Computed values

HfSnS2Se2, free-standing 2D crystal, ΔL/L_0 = +2% along the in-plane direction orthogonal to a shortest lattice vector, other dimensions clamped by HSE06 hybrid DFT → computed band gap 0.51 eV